With GGA-PBEsol, we obtain for ordered RbCl0.8I0.2 [No. 123] (lattice parameters set to Cs5Cl4I values) a calculated energy gap of 3.4 eV.
With GGA-PBEsol, we obtain for LiCs2SbBr6 [No. 38] ([001]–[100] shear strain: +0.75%) a calculated energy gap of 0.4 eV.
With LDA, we obtain for MgBaLi4Si2 [No. 25] (-1.2% (100) biaxial strain) an elastic strain energy of 1.264 meV per atom and an average in-plane stress (tensile positive) of -0.913 GPa.
With r²SCAN, we obtain for berlinite (AlPO4) (-2.4% (11-20) biaxial strain) a calculated energy gap of 6.6 eV. As measured, unstrained AlPO4 (phase not stated) has an optical gap of 8.1 eV.